- Li2BiNbO6 in R3, +1% uniaxial strain along [0001]: DFT-PBEsol average lateral strain -0.289 %